* RuWO5 in #51, (110) facet, 6.7-Å-thick slab: DFT (PBEsol) work function 5.39 eV
* L10 VRh, (101) facet, 6.5-Å-thick slab: rev-vdW-DF2 work function 4.99 eV